First-principles data

Calculations on CoNiGaSnGe (P3m1) with r²SCAN, harmonic yield a r2SCAN-calculated lowest optical vibrational frequency at Γ (minus sign for imaginary modes) of 104 cm-1, a largest vibrational wavenumber at the Brillouin-zone centre (r2SCAN, LO shift omitted) of 274 cm-1, a lowest cell-doubling phonon frequency (r2SCAN, negative if imaginary) of 51 cm-1, a wavenumber of the largest imaginary mode at the r²SCAN level (written as negative, 0 if absent) of 0 cm-1, a max. phonon freq. (r2SCAN) of 277 cm-1 and an average phonon frequency (r2SCAN) of 155 cm-1. With DFT-r2SCAN, we obtain for SmPt3Ge (P4/nmm) a ρ of 14.43 g cm⁻³ and a density of states at the Fermi energy of 0.424 per eV per atom. Calculations on Hf3Sn7O20 (P2/m) with DFT-r2SCAN yield a total magnetic moment per atom of 0.0 μB per atom. With DFT-r2SCAN, we obtain for Co2NiGe6 (Immm) a bulk modulus B_0 of 135 GPa. Calculations on the orthorhombic NiGe(011) surface (Pnma) (sites: 2) with RPA, on RPBE's structures yield a RPA adsorption energy of CO of -0.62 eV. With r²SCAN+rVV10, we obtain for TmPS (Pnma) an E_f of -1.8 eV/atom. Calculations on CsTa8Ga2Sb4 (P4/mmm) with DFT-r2SCAN yield a G of 31 GPa and a Young's modulus of elasticity of 79 GPa. With DFT-r2SCAN, we obtain for YCuP2S6 (P21) a ρ of 3.00 g cm⁻³, an E_compound − E_competing phases of 14 meV per atom and a cohesive energy E_c of 4.09 eV/atom. With DFT-r2SCAN, we obtain for BaAlSi (P63/mmc) a G of 41 GPa and a Young's modulus of elasticity of 97 GPa. With DFT-r2SCAN, we obtain for the orthorhombic KSCN(100) surface a surface energy γ of 0.2 J/m2. Calculations on Ir2Pt2Zn (R-3m) with DFT (LDA) yield a G of 119 GPa and a Young's modulus of elasticity of 317 GPa. Calculations on Lu2Hf3 (Cmme) with DFT-r2SCAN yield an E_f of 0.1 eV/atom. Calculations on the Ni5As4Te2(0001) surface (P-3m1) with DFT-r2SCAN (remark: on (0001), next to Te) yield a r²SCAN barrier height E_b for dissociative chemisorption of gaseous H2S of 1.85 eV, a H2S dissociation TS energy (r2SCAN) of 1.85 eV and an adsorption energy ΔE_ads of H2S dissociated into neighboring fragments, calculated with r2SCAN of 1.64 eV. With r²SCAN+rVV10, we obtain for CsPd2InGe (P4/nmm) (spin-paired calculation) an atomic volume of 24 Å3/atom. With DFT-HSE06, we obtain for Sr2CaSn2O7 (Cmc21) a theoretical band gap of 4.4 eV. With DFT-r2SCAN, we obtain for the Ra2Hf6N9(001) surface (P21/c) an E_vac − E_F of 2.7 eV. Calculations on Pt3Hg2Se (I4/mmm) with DFT-r2SCAN yield an atomic volume of 19 Å3/atom. Calculations on α-SnSe (Pnma) with rev-vdW-DF2 yield a total magnetic moment per atom of 0.0 μB per atom. With r²SCAN+U, at the ground state's structure, we obtain for LaLu(BO3)2 (Pmc21) an estimated depth of the Ce³⁺ 5d level below the conduction band edge of 0.11 eV. With DFT-r2SCAN, we obtain for Rb3CuF6 (P21/c) a total magnetic moment per atom of 0.0 μB per atom. With the study of a defect (r²SCAN, against HSE06's band edges), we obtain for an interstitial fluorine atom in wolframite-type GaTaO4 a defect formation energy (DFE) with E_F at the center of the band gap, under defect-favoring growth conditions of 3.30 eV and an E_f(F_i) at E_F = E_VBM + E_g/2 with μ_F at its elemental value of 0.53 eV. Calculations on InMo3S3 (P63/m) with r²SCAN+rVV10 yield a G of 25 GPa and a Young's modulus of elasticity of 63 GPa. Calculations on In2WO6 (P212121) with DFT-r2SCAN yield a bulk modulus B_0 of 166 GPa. With DFT-r2SCAN, we obtain for the (130) surface of AcSnGe (Cmmm) a surface energy γ of 0.6 J/m2.